HSE06+D3(BJ) gives Lu$_{2}$Br$_{5}$ (space group P2$_{1}$/m) (-1.5% uniaxial strain along [010]) an atomic volume of 27 Å³/atom.

DFT-PBEsol gives LiVTe$_{2}$ (space group P6$_{3}$/mmc) a formation energy per atom of -0.6 eV atom⁻¹.

DFT-HSE06 predicts that AlSb$_{2}$Se (space group P$\bar{1}$) has a calculated bandgap energy of 0.0 eV.

DFT-r2SCAN gives TaCo4Ge6 (space group I-42m) an atomic volume of 14 Å³/atom.

DFT-r2SCAN gives LuNb$_{2}$Al$_{4}$ (space group I4/mmm) a DOS near E$_{F}$ (about ±0.2 eV) of 0.424 states/eV per atom, a polycrystalline shear modulus in the Voigt-Reuss-Hill approximation of 83.39 GPa, a Hill-averaged Young's modulus of 203.9 GPa, an elastic stiffness c11 of 214.3 GPa, an elastic stiffness c12 of 94.71 GPa and an elastic stiffness c13 of 67.50 GPa.

SevenNet-0 (machine-learned potential) gives Gd$_{4}$SnPTe$_{2}$ (space group P2/m) a minimum optical phonon frequency ω$_{min}$ at the Γ point (imaginary modes negative) of 45.11 cm-1.

BLYP predicts that Ca$_{2}$HfO$_{4}$ (space group I4/mmm) has an atomic volume of 15 Å³/atom.

r²SCAN+D3(BJ) predicts that Sn$_{2}$TiSe$_{5}$S (space group Cm) has a theoretical density of 5.335 g/cm3, a mean NN distance of 2.598 Å, a unit-cell parameter a of 14.01 Å, a unit-cell edge length b of 3.713 Å, a c-axis length of 8.809 Å and an angle between the a and c axes of the conventional cell of 104.7 °.

PET-OMAD-S (machine-learned potential) predicts that CsRb3Mg2Sn2 (space group Pm) (remark: without LO-TO splitting) has an ω$_{max}$(Γ) of 304 cm-1.

PBEsol+DMFT gives MgVO3 (space group Cmcm) a calculated bandgap energy of 1.1 eV.

SevenNet-l3i5 (machine-learned potential) predicts that BaZrS$_{4}$ (space group C2/c) has a formation energy per atom of -1.4 eV atom⁻¹.

DFT-HSE06 gives Au2AgSb (space group P4/mmm) (on the lattice of Pd2AgSb) a calculated bandgap energy of 0.0 eV.

DFT-r2SCAN gives Nb2FeIr3 (space group Cmmm) a bulk elastic modulus of 265 GPa.

evGW0@r²SCAN gives ordered Mg$_{0.2}$Cd$_{0.4}$Hg$_{0.4}$Te (space group Imm2) (+4.5% biaxial strain in the (001) plane) a calculated bandgap energy of 0.7 eV.

DFT-r2SCAN predicts that VO$_{2}$ (vanadium dioxide) (space group Cmcm) has a net spin moment of 0.3 μ_B/atom.

rev-vdW-DF2 predicts that Sc$_{2}$S$_{2}$Se (space group R$\bar{3}$m) (remark: without LO-TO splitting) has an ω$_{max}$(Γ) of 345 cm-1.

rev-vdW-DF2 predicts that BaPbBr (space group R$\bar{3}$m) has an elastic stiffness c44 of 19.32 GPa and an isotropic Poisson ratio (VRH) of 0.319.

rev-vdW-DF2 gives ZrTe$_{5}$ (zirconium pentatelluride) (space group Cmcm) (+1.5% uniaxial strain along [001]) a strain energy of 1.444 meV per atom and a uniaxial tensile stress (negative in compression) of 0.805 GPa.

DFT-HSE06 predicts that ordered CoPTe$_{0.625}$Se$_{0.375}$ (space group P1) (-1% biaxial strain in the (001) plane) has a unit-cell parameter a of 5.660 Å, a unit-cell edge length b of 5.764 Å, a c-axis length of 11.51 Å, a theoretical density of 7.053 g/cm3, a mean NN distance of 2.281 Å and a shortest Se–neighbor distance in the first coordination shell of 2.335 Å.

HSE06+D3(BJ) gives C$_{14}$H$_{8}$ClNO$_{2}$ (space group P2$_{1}$2$_{1}$2$_{1}$) (remark: doubtful: the cell isn't fully relaxed) a calculated lowest direct bandgap of 2.852 eV.

DFT-r2SCAN gives HfCr$_{4}$Al$_{3}$ (space group P4/mmm) a transverse acoustic velocity v$_{T}$ in polycrystalline form of 3.815 km/s and a Debye temperature derived from elastic moduli of 509.8 K.

DFT-PBEsol predicts that ScAlTa2O8 (space group P2) has a photon energy at which the absorption coefficient reaches 10 μm⁻¹ of 4.251 eV, an optical reflectance for 589 nm light of 16.66 %, a refractive index at a wavelength of 589 nm of 2.379, an extinction coefficient κ (λ = 589 nm) of 0.000, a refractive index at a wavelength of 193 nm of 1.905 and an extinction coefficient κ (λ = 193 nm) of 1.448.

DFT-r2SCAN predicts that ordered Cd$_{0.5}$Hg$_{0.5}$Se$_{0.25}$Te$_{0.75}$ (space group Fmm2) (remark: doubtful: the gap is so narrow that the bands may be inverted) has an orientationally averaged effective hole mass (harmonic average) of 0.059 m₀.

DFT-HSE06 gives ordered CdHf$_{0.5}$Ti$_{0.5}$O$_{3}$ (space group R3) (+3% uniaxial strain along [0001], other dimensions held) a m$_{e}$* of 0.67 m₀.

rSCAN gives Rb$_{2}$LiRhF$_{6}$ (space group Fm$\bar{3}$m) an atomic volume of 14 Å³/atom.

MS-PBEl gives CoPd$_{7}$Pt (space group Imm2) (spins ferromagnetic) a DOS near E$_{F}$ (about ±0.4 eV) of 1.263 states/eV per atom, a spin polarization near the Fermi level of -44.45 % and a largest local magnetic moment (spin contribution) of 2.355 Bohr magnetons.

DFT-HSE06 gives ordered CsRbCuP$_{0.5}$As$_{0.5}$ (space group Pm) a calculated bandgap energy of 1.6 eV.

DFT-r2SCAN gives La$_{2}$PdAs$_{2}$ (space group P6$_{3}$/mmc) (+1% biaxial strain in the (0001) plane) a DOS near E$_{F}$ (about ±0.2 eV) of 0.148 states/eV per atom, a strain energy of 2.759 meV per atom and a mean biaxial stress (tension positive) of 1.853 GPa.

rigid-ion Morse (force field) predicts that ZnZrO$_{3}$ (zinc zirconate) (space group R3c) (remark: without LO-TO splitting) has an ω$_{max}$(Γ) of 866 cm-1.

LAK predicts that V$_{2}$SnO$_{6}$ (space group P$\bar{3}$1m) (spins alternating (11-20) planes) has a net spin moment of 0.0 μ_B/atom.

TPSS predicts that ZrCrN$_{2}$ (space group P$\bar{6}$) has a formation energy per atom of -0.9 eV atom⁻¹.

DFT (LDA) predicts that Fe$_{6}$GaSi (space group P$\bar{6}$m2) has a DOS near E$_{F}$ (about ±0.2 eV) of 1.243 states/eV per atom, a spin polarization near the Fermi level of -1.02 % and a largest local magnetic moment (spin contribution) of 1.690 Bohr magnetons.